DFT results

crystal  symmetry  theory  calculated SOC-corrected band gap [eV]
ordered Ti$_2$Te$_{2.5}$S$_{0.5}$  C2/m  HSE06 hybrid DFT  0.00
La$_3$ScTe$_6$Y$_2$  C2/m  r2SCAN+rVV10  0.00